Calculated properties

4H-SiC (P63mc), O on C's site next to interstitial H, on the quasi-cubic site of C, net spin 0 μB at charge +1 and 1 μB at charge 0, in a metastable form at charge +1
functional: DFT-HSE06
remark: from an extrapolated curve; such values missed their lab check
relaxation energy in charge state 0, from the equilibrium geometry of charge state +1: 0.45 eV
Huang–Rhys factor for lattice relaxation after the charge-state change +1 → 0, evaluated in charge state 0: 9.7

bond cleavage in CH$_{3}$CH$_{2}$OH* yielding CH$_{2}$CH$_{2}$OH* and H* on the (110) facet of Mo after preadsorption of 2.3 C5H4Et per nm², slab area 1.75 × 10⁻¹⁴ cm² per cell
functional: harmonic transition-state theory on r2SCAN+rVV10//rev-vdW-DF2
remark: the same calculation in rev-vdW-DF2 missed its lab check on clean surfaces' barriers
log10(k$_{f}$/s⁻¹) at 200 °C: 4.8
log10(k$_{f}$/s⁻¹) at 300 °C: 5.9
log10(k$_{f}$/s⁻¹) at 400 °C: 6.7
log10 of the backward rate constant in site⁻¹ s⁻¹ at 300 °C and unit coverages: 2.7
log10 of the reactive sticking coefficient at 300 °C, neglecting site blocking by the layer: -5.5

an extra Co atom in densified amorphous SiO2, mean over cells' lowest sites
functional: DFT-r2SCAN
remark: not checked against measurements; the glass is a bond-switching model; charge or spin leaves the guest in some cells; inside a band
E(3+/2+) - E$_{VBM}$: -1.00 eV

Ta adatom on a free-standing 1H-MoSe$_{2}$ monolayer with two neighbouring V_Se2 column vacancies, top and bottom Se missing in each
functional: rev-vdW-DF2 on r2SCAN+rVV10 geometries
remark: the same calculation in r2SCAN+rVV10 missed its lab check
saddle-point energy for permeation relative to the free atom: -6.83 eV
energy difference between the penetration transition state and an adatom on the pristine sheet, positive if the transition state is higher: -4.49 eV

gaseous MgCl(SH), name: chloro(sulfanyl)magnesium
functional: G0W0@ωB97X-D3(BJ)//ωB97X-D3(BJ)
binding energy of occupied level 1, counted from the highest, with levels of like energy grouped: 9.9 eV

TiN (Fm-3m), interstitial Sn
functional: PBEsol on r2SCAN geometries
remark: not checked against measurements; it pushes an atom of N off its site
E$_{sol}$(Sn) vs. bulk Sn: 14.73 eV

a-Si$_{2}$N$_{2}$O slab carrying 1.7 NH$_{2}$, 3.4 OH and 3.4 NH per nm² of surface, etch step (*O)Si(OH)3 + H2O(g) + H2O(g) → *OH + H2O(g) + Si(OH)4(g) (H2O breaking the last Si-O back bond, with a second H2O as the proton's relay; once the site has reacted with 2 H2O), at the Si atom initially coordinated to four O atoms at 1.62, 1.63, 1.63 and 1.68 Å, breaking the 1.68 Å bond, 1.18 nm² supercell
functional: r2SCAN+rVV10
remark: its edge-sharing tetrahedra may be unusually reactive; one patch of a glass that a learned potential made; one site of one small amorphous model; the surface is metastable, as it has a lower form
vibrational zero-point energy of the separated products relative to that of the separated reactants: -0.03 eV

amorphous In-Ga-Zn oxide (In:Ga:Zn = 3:1:2), O atom (bonded to 3 In and 1 Ga; to 2 In and 1 Ga without the defect; 2.49 Å from the defect) at an O vacancy holding one H (charge -1; as H on metal; the missing O was bonded to 3 In and 1 Ga; nearest metals In at 2.0 Å, Ga at 2.1 Å, In at 2.2 Å, In at 2.2 Å and Zn at 3.3 Å)
functional: DFT-r2SCAN
remark: such values missed their lab check; a learned potential made the glass; it may ionize in a larger cell; metals trap two of the electrons, and in HSE06 such forms are almost never as stable as charge +1; the sign means little, as η is near 1
oxygen-17 quadrupolar coupling C_Q: -2.53 MHz
asymmetry η$_{Q}$ of the quadrupole coupling tensor: 0.93

CH$_{2}$CHCO* → CHCHCO* + H* on Ni(111)
functional: harmonic transition-state theory on RPBE//rev-vdW-DF2
log10(k$_{f}$/s⁻¹) at 200 °C: 8.8
log10(k$_{f}$/s⁻¹) at 300 °C: 9.6
log10(k$_{f}$/s⁻¹) at 400 °C: 10.2
log10 of the backward rate constant in site⁻¹ s⁻¹ at 300 °C and unit coverages: 8.0

clean anatase TiO$_{2}$(101), O atom (bonded to N) of intact adsorbed N2O, coverage 0.86 × 10¹⁴ cm⁻²
functional: r2SCAN+rVV10
bonded O–N distance: 1.17 Å
height h above the top non-H atom of the adsorbate-free slab: 2.5 Å

diamond-cubic Ge (Fd$\bar{3}$m, no. 227), Co at a substitutional site (CoGe), at the measured lattice, charge 0, spin 1/2, about C3v symmetry, nucleus: Ge with 1 Co at 2.35 Å and 3 Ge at 2.45 Å, 2.35 Å from the atom with the most spin
functional: DD-PBE0 on HSE06 geometries
remark: may be spin-contaminated
Voronoi spin population of the atom: 0.040 electrons

chlorinated α-Al2O3(0001), with 5.1 terminal Cl and 5.1 bridging OH per nm², etch step *AlCl + HF(g) → *AlCl-F + H (on 1 O) (HF splitting its H-F bond), 1.37 nm² cell
functional: r2SCAN+rVV10
remark: the saddle may be that of another motion
change in outward dipole moment per cell from the initial surface to the transition state: 0.11 e Å

ZrSiO4 (I41/amd), F on O's site next to interstitial H, charge -1, spin 1/2, about C1 symmetry, nucleus: F with 1 Si at 1.96 Å, 1 H at 2.03 Å and 2 Zr at 2.25 to 2.30 Å, part of the defect, 2.3 Å from the atom with the most spin
functional: DFT-HSE06
Voronoi spin population of the atom: 0.022 electrons
integrated p spin density inside the atomic PAW sphere: 0.001 electrons

reaction Rh(EtCp)(cod)* → Rh(cyclo[C(CHCH3)CHCHCHCH])(cod)* + H* on Rh(211) precovered with 1.1 (EtCp) per nm², 1.78 nm² cell, cod: 1,5-cyclooctadiene
functional: harmonic transition-state theory on RPBE//rev-vdW-DF2
remark: may be too fast, as any rise to the separated fragments isn't counted
log10 of the reactive sticking coefficient at 300 °C, neglecting site blocking by the layer: -26.8

polar orthorhombic (Pca21) Hf0.5Zr0.5O2 with La on 3.12% of the cation sites and P on 3.12% of the cation sites, stress-free, one quasi-random Hf15Zr15LaPO64 cell, uniform polarization reversal with oxygen crossing the cation planes, through Pbcm
functional: r2SCAN+rVV10
volume per cation at the transition state: 33.34 Å^3
calculated E$_{g}$ (at the transition state): 4.27 eV

clean Si0.75Ge0.25(001)-2×1, gain peak (mostly the Ge-H stretch of GeH3 bonded to Si) in the infrared difference spectrum (after less before, reacting groups only, field normal to the surface, 20 cm-1 line width) of the step GeH4(g) → GeH3* + H* (at the two atoms of one dimer (bare Si and bare Si)), 2.4 nm² cell
functional: r2SCAN+rVV10
remark: not checked against measurements; the product may have lower forms
ΔI$_{IR}$ gained per cell (equal-height single line): 34 km/mol